Calculated properties

LAK with a full core hole on r2SCAN geometries gives an O atom (of a hydroxyl; neighbours Ga at 1.87 Å (which has 4 O), In at 2.14 Å (6 O); H at 1.022 Å; 1.02 Å from the defect) at interstitial H (charge +1; as a hydroxyl; nearest metals Ga at 2.3 Å, Zn at 2.5 Å, Zn at 2.7 Å, In at 2.8 Å and In at 3.5 Å) in a-InGaZnO<sub>4</sub> obtained at a quenching rate of 270 K ps⁻¹ (spectrum broadened by 1 eV, photon energies calibrated using the experimental ZnO peak) (remark: not checked against measurements; a learned potential made the glass; includes a lasting rearrangement of the glass) an oxygen K-edge photoabsorption cross section at peak 1 of 4 of 0.88 Mb, an O K-edge XANES peak height (absolute cross section, 2nd of 4 peaks) of 1.21 Mb, an O K-edge absorption cross section at the 3rd of 4 peaks of 0.50 Mb and an O K-edge NEXAFS peak height (absolute cross section, 4th of 4 peaks) of 0.36 Mb.